First-principles data

Within r2SCAN+rVV10, PdNb2Se6 (C2/m) is found to have a net spin moment of 0.00 Bohr magnetons per atom. Within r2SCAN, Na3Lu2(PO4)3 (C2/c) is found to have a net spin moment of 0.00 Bohr magnetons per atom. Mg2Pb (Fm-3m) was studied in r2SCAN, where its net spin moment equals 0.00 Bohr magnetons per atom. wurtzite lithium fluoride was studied in PBEsol, where its net spin moment equals 0.00 Bohr magnetons per atom. CaAu2Ge2 (P4/nmm, No. 129) was studied in r2SCAN, where its net spin moment equals 0.00 Bohr magnetons per atom. CaTiSi2O7·3H2O (P1) was studied in r2SCAN, where its net spin moment equals 0.00 Bohr magnetons per atom. Within r2SCAN, Zr3TcH8 (Pm-3m, No. 221) is found to have a net spin moment of 0.00 Bohr magnetons per atom. Within r2SCAN, Bi2(CN2)3 (R-3c, No. 167) is found to have a net spin moment of 0.00 Bohr magnetons per atom. Within r2SCAN+rVV10, TlBr2F (C2/m, No. 12) is found to have a net spin moment of 0.00 Bohr magnetons per atom. SrCrTe2 (Cmcm, No. 63) was studied in r2SCAN+rVV10, where its net spin moment equals 0.00 Bohr magnetons per atom. BaCa7Br8F8 (P4mm) was studied in vdW-DF3-opt2, where its net spin moment equals 0.00 Bohr magnetons per atom. Within r2SCAN, KSr3Cu4 (P-6m2, No. 187) is found to have a net spin moment of 0.00 Bohr magnetons per atom. NiAlSi (F-43m, No. 216) was studied in r2SCAN, where its net spin moment equals 0.00 Bohr magnetons per atom. Sb2(AsO4)(PO4) (P-1) was studied in r2SCAN, where its net spin moment equals 0.00 Bohr magnetons per atom. MgAg2In (Fm-3m) was studied in r2SCAN, where its net spin moment equals 0.00 Bohr magnetons per atom. Mg2RuH6 (R-3, No. 148) was studied in r2SCAN+rVV10, where its net spin moment equals 0.00 Bohr magnetons per atom. type-I clathrate Ba4Si23 was studied in r2SCAN, where its net spin moment equals 0.00 Bohr magnetons per atom. Zr2NbSi (I-4, No. 82) was studied in r2SCAN, where its net spin moment equals 0.00 Bohr magnetons per atom. KSn(OH)3 (R3, No. 146) was studied in r2SCAN+rVV10, where its net spin moment equals 0.00 Bohr magnetons per atom. Mg3Sb2 (magnesium antimonide) (P-3m1, No. 164) was studied in r2SCAN, where its net spin moment equals 0.00 Bohr magnetons per atom. Within r2SCAN, Sc4Zr4Pt7Cu (P-43m) is found to have a net spin moment of 0.00 Bohr magnetons per atom. Ho3TaO7 (C2221) was studied in r2SCAN (remark: 4f moments left out), where its net spin moment equals 0.00 Bohr magnetons per atom. Cs4NaGaO4 (I222) was studied in r2SCAN, where its net spin moment equals 0.00 Bohr magnetons per atom. cubic perovskite SrIrO3 (Pm-3m) was studied in r2SCAN, where its net spin moment equals 0.00 Bohr magnetons per atom.